We ran r²SCAN+rVV10 on La,Ti-codoped polar orthorhombic (Pca2_1) HfO2 with La on 12.5% and Ti on 6.25% of the cation sites and compensating vacancies on 3.12% of the O sites (zero pressure, one Hf26La4Ti2O62 SQS) (remark: the polar phase is strongly distorted) and found that its effective coordination number of La is 6.6, its mean bond length of La is 2.411 Å, its effective coordination number of Hf is 6.3, its mean bond length of Hf is 2.118 Å, its effective coordination number of Ti is 5.4 and its mean bond length of Ti is 1.961 Å. We ran r²SCAN+rVV10 on Hf0.5Zr0.5O2 (polar orthorhombic Pca2₁) doped with La on 6.25% of the cation sublattice and charge-balanced by vacancies on 1.56% of O sites (coherent with the (111) plane of the polar phase at 0% biaxial strain, in its own most stable orientation, one SQS supercell (Hf15Zr15La2O63)) and found that its effective coordination number of La is 6.5, its mean bond length of La is 2.394 Å, its effective coordination number of Hf is 6.7, its mean bond length of Hf is 2.133 Å, its effective coordination number of Zr is 6.5 and its mean bond length of Zr is 2.141 Å. When Pca2_1 ZrO2 with 12.5 cat.% La filling consecutive cation layers one by one along the a axis and compensating V_O on 3.12% of O sites (fully relaxed Zr28La4O62 supercell) is calculated with r²SCAN+rVV10 (remark: a more distorted form of the stress-free polar phase is lower), the effective coordination number of La is 7.3, the mean bond length of La is 2.446 Å, the effective coordination number of Zr is 6.4, the mean bond length of Zr is 2.140 Å, the effective coordination number of O is 3.2 and the mean bond length of O is 2.153 Å. We ran r²SCAN+rVV10 on monoclinic (P21/c) HfO2 with La on 6.25% of the cation sites, Y on 6.25% of the cation sites and compensating vacancies on 3.12% of the O sites (stress-free, one quasi-random Hf28La2Y2O62 cell) and found that its effective coordination number of La is 6.4, its mean bond length of La is 2.395 Å, its effective coordination number of Hf is 6.5, its mean bond length of Hf is 2.122 Å, its effective coordination number of Y is 6.4 and its mean bond length of Y is 2.265 Å. When a (111) superlattice of perovskite SrTiO3 and LaAlO3 (1 and 1 cation planes in turn, stress-free, space group I-4) is calculated with r²SCAN+rVV10 (remark: not checked against measurements; its symmetry isn't settled), the effective coordination number of La is 11.0, the largest displacement of La from its ideal site is 0.00 Å, the mean bond length of Al is 1.900 Å, the shortest bond of Al is 1.900 Å, the effective coordination number of Al is 6 and the largest displacement of Al from its ideal site is 0.00 Å. When tetragonal (P42/nmc) ZrO2 with La on 6.25% of the cation sites, compensating vacancies on 1.56% of the O sites and uncompensated vacancies on 1.56% of the O sites (stress-free, one quasi-random Zr30La2O62 cell) is calculated with r²SCAN+rVV10, the effective coordination number of La is 7.6, the mean bond length of La is 2.434 Å, the effective coordination number of Zr is 6.4, the mean bond length of Zr is 2.150 Å, the effective coordination number of O is 3.3 and the mean bond length of O is 2.159 Å. When Hf0.5Zr0.5O2 (polar orthorhombic Pca2₁) doped with La on 6.25% of the cation sublattice and charge-balanced by vacancies on 1.56% of O sites (zero pressure, one Hf15Zr15La2O63 SQS) is calculated with r²SCAN+rVV10, the effective coordination number of La is 6.5, the mean bond length of La is 2.393 Å, the effective coordination number of Hf is 6.7, the mean bond length of Hf is 2.133 Å, the effective coordination number of Zr is 6.5 and the mean bond length of Zr is 2.141 Å. We ran r²SCAN+rVV10 on rutile TiO2 with 2 La for Ti and 1 O vacancy in 8 formula units (lowest arrangement found, (110) film at -2% biaxial strain, space group P1) (remark: not checked against measurements; the rutile cell is probably only metastable; the rutile cell is partly reconstructed; for one orientation of the dopants) and found that its effective coordination number of La is 5.7, its largest displacement of La from its ideal site is 0.83 Å and its largest displacement of O from its ideal site is 0.75 Å. We ran r²SCAN+rVV10 on anatase TiO2 with 2 La for Ti and 1 O vacancy in 24 formula units (lowest arrangement found, stress-free, space group Pmm2) (remark: not checked against measurements; the anatase cell is partly reconstructed; its symmetry isn't settled) and found that its effective coordination number of La is 7.5, its largest displacement of La from its ideal site is 2.05 Å and its largest displacement of O from its ideal site is 1.17 Å. We ran r²SCAN+rVV10 on La-doped antipolar orthorhombic Pbca ZrO2 with 6.25% La on the cation sites and 1.56% charge-compensating O vacancies on the O sites (zero pressure, one Zr30La2O63 SQS) and found that its effective coordination number of La is 6.5, its mean bond length of La is 2.391 Å, its effective coordination number of Zr is 6.7, its mean bond length of Zr is 2.148 Å, its effective coordination number of O is 3.4 and its mean bond length of O is 2.152 Å. When tetragonal (P42/nmc) ZrO2 co-doped with La on 12.5% and Si on 6.25% of the cation sites, with compensating vacancies on 3.12% of the O sites (zero pressure, one Zr26La4Si2O62 SQS) is calculated with r²SCAN+rVV10 (remark: the tetragonal cell is distorted, and is tetragonal only on average), the effective coordination number of La is 7.6, the mean bond length of La is 2.433 Å, the effective coordination number of Zr is 6.6, the mean bond length of Zr is 2.154 Å, the effective coordination number of Si is 4.0 and the mean bond length of Si is 1.642 Å. When tetragonal (P42/nmc) Hf0.5Zr0.5O2 co-doped with La on 12.5% and Ce on 6.25% of the cation sites, with compensating vacancies on 3.12% of the O sites (zero pressure, one Hf13Zr13La4Ce2O62 SQS) is calculated with r²SCAN+rVV10 (remark: the tetragonal cell is distorted, and is tetragonal only on average), the effective coordination number of La is 7.7, the mean bond length of La is 2.441 Å, the effective coordination number of Hf is 6.6, the mean bond length of Hf is 2.132 Å, the effective coordination number of Zr is 6.7 and the mean bond length of Zr is 2.163 Å. We ran r²SCAN+rVV10 on antipolar orthorhombic ZrO2 (Pbca) with 6.25 cat.% La, 3.12 cat.% Si and charge-compensating oxygen vacancies (1.56% of O sites) (zero pressure, one Zr29La2SiO63 SQS) and found that its effective coordination number of La is 6.9, its mean bond length of La is 2.394 Å, its effective coordination number of Zr is 6.6, its mean bond length of Zr is 2.145 Å, its effective coordination number of Si is 4.0 and its mean bond length of Si is 1.679 Å. We ran r²SCAN+rVV10 on lanthanum-doped Hf0.5Zr0.5O2, monoclinic P21/c polymorph, 18.8% cation-site substitution, 4.69% of O sites vacant as compensation (zero pressure, one Hf13Zr13La6O61 SQS) and found that its effective coordination number of La is 6.8, its mean bond length of La is 2.417 Å, its effective coordination number of Hf is 6.4, its mean bond length of Hf is 2.125 Å, its effective coordination number of Zr is 6.2 and its mean bond length of Zr is 2.127 Å. We ran r²SCAN+rVV10 on La/Nb-codoped ZrO2 in the antipolar Pbca phase, 3.12 cation% La and 3.12 cation% Nb (zero pressure, one Zr30LaNbO64 SQS) and found that its effective coordination number of La is 6.9, its mean bond length of La is 2.375 Å, its effective coordination number of Zr is 6.8, its mean bond length of Zr is 2.150 Å, its effective coordination number of Nb is 6.6 and its mean bond length of Nb is 2.049 Å. When orthorhombic HfO2 (Pbcn, nonpolar) with cation substitution levels of 3.12% La and 3.12% Al and a compensating O-site vacancy fraction of 1.56% (zero pressure, one Hf30LaAlO63 SQS) is calculated with r²SCAN+rVV10, the effective coordination number of La is 5.4, the mean bond length of La is 2.363 Å, the effective coordination number of Hf is 5.7, the mean bond length of Hf is 2.077 Å, the effective coordination number of Al is 5.9 and the mean bond length of Al is 1.961 Å. We ran r²SCAN+rVV10 on La,Ti-codoped polar orthorhombic (Pca2_1) ZrO2 with La on 12.5% and Ti on 6.25% of the cation sites and compensating vacancies on 3.12% of the O sites (zero pressure, one Zr26La4Ti2O62 SQS) (remark: the polar phase is strongly distorted) and found that its effective coordination number of La is 7.3, its mean bond length of La is 2.429 Å, its effective coordination number of Zr is 6.5, its mean bond length of Zr is 2.143 Å, its effective coordination number of Ti is 5.1 and its mean bond length of Ti is 1.950 Å. We ran r²SCAN+rVV10 on P21/c-phase Hf0.5Zr0.5O2 with 12.5% of the cation sites taken by La and 6.25% of the anion sites taken by F (zero pressure, one Hf14Zr14La4O60F4 SQS) and found that its effective coordination number of La is 6.8, its mean bond length of La is 2.382 Å, its effective coordination number of Hf is 6.6, its mean bond length of Hf is 2.130 Å, its effective coordination number of Zr is 6.6 and its mean bond length of Zr is 2.144 Å. We ran r²SCAN+rVV10 on tetragonal (P42/nmc) Hf0.5Zr0.5O2 with La on 6.25% of the cation sites and Ta on 6.25% of the cation sites (clamped to the polar phase's (001) plane at -2% biaxial strain, in its own lowest orientation, one quasi-random Hf14Zr14La2Ta2O64 cell) and found that its effective coordination number of La is 7.8, its mean bond length of La is 2.407 Å, its effective coordination number of Hf is 6.5, its mean bond length of Hf is 2.127 Å, its effective coordination number of Zr is 6.7 and its mean bond length of Zr is 2.147 Å. When P21/c Hf0.5Zr0.5O2 co-doped with 6.25% La and 6.25% Al on the cation sublattice, charge-compensated by vacancies on 3.12% of O sites (zero pressure, one Hf14Zr14La2Al2O62 SQS) is calculated with r²SCAN+rVV10, the effective coordination number of La is 6.9, the mean bond length of La is 2.401 Å, the effective coordination number of Hf is 6.5, the mean bond length of Hf is 2.119 Å, the effective coordination number of Zr is 6.5 and the mean bond length of Zr is 2.139 Å. When the anatase polymorph of TiO2 with 2 O-site vacancies and substitution of 4 Ti by La per 8 formula units (energetically most favorable arrangement found, stress-free cell (P21/c)) is calculated with r²SCAN+rVV10 (remark: not checked against measurements; the anatase cell is probably only metastable; the anatase cell is partly reconstructed), the effective coordination number of La is 6, the largest displacement of La from its ideal site is 1.14 Å and the largest displacement of O from its ideal site is 1.62 Å. We ran r²SCAN+rVV10 on lanthanum-doped Hf0.5Zr0.5O2, monoclinic P21/c polymorph, 12.5% cation-site substitution, 3.12% of O sites vacant as compensation (coherent with the (001) plane of the polar phase at +2% biaxial strain, in its own most stable orientation, one SQS supercell (Hf14Zr14La4O62)) and found that its effective coordination number of La is 6.5, its mean bond length of La is 2.394 Å, its effective coordination number of Hf is 6.4, its mean bond length of Hf is 2.122 Å, its effective coordination number of Zr is 6.5 and its mean bond length of Zr is 2.139 Å. We ran r²SCAN+rVV10 on Hf0.75Zr0.25O2 in the tetragonal P42/nmc structure with La replacing 12.5% of the cations, charge-balanced by vacancies on 3.12% of the O sites (zero pressure, one Hf21Zr7La4O62 SQS) (remark: the tetragonal cell is distorted, and is tetragonal only on average; nearer to cubic than to tetragonal) and found that its effective coordination number of La is 7.7, its mean bond length of La is 2.445 Å, its effective coordination number of Hf is 6.6, its mean bond length of Hf is 2.138 Å, its effective coordination number of Zr is 6.8 and its mean bond length of Zr is 2.158 Å. We ran r²SCAN+rVV10 on P21/c HfO2 co-doped with 12.5% La and 6.25% Ce on the cation sublattice, charge-compensated by vacancies on 3.12% of O sites (zero pressure, one Hf26La4Ce2O62 SQS) and found that its effective coordination number of La is 6.5, its mean bond length of La is 2.397 Å, its effective coordination number of Hf is 6.4, its mean bond length of Hf is 2.123 Å, its effective coordination number of Ce is 6.6 and its mean bond length of Ce is 2.273 Å.